1. hexagonal Al3 La1 Pt2 (#191): r2SCAN unscreened Drude plasma energy 5.80 eV, minimum unscreened ħω_p over polarizations 5.71 eV, energy of the lowest plasmon mode 14.92 eV, plasmonic quality factor −ε<sub>1</sub>/ε<sub>2</sub> at 633 nm 0.39, solar absorptivity of the opaque material 38 %, light transmittance τ<sub>v</sub> of a 10 nm layer 33 %
2. monoclinic N1 Nb1 O1 (#12): r2SCAN elastic constant C<sub>11</sub> 239 GPa, elastic constant C<sub>12</sub> 91.2 GPa, elastic constant C<sub>13</sub> 124 GPa, elastic constant C<sub>22</sub> 249 GPa, elastic constant C<sub>23</sub> 91.9 GPa, elastic constant C<sub>33</sub> 306 GPa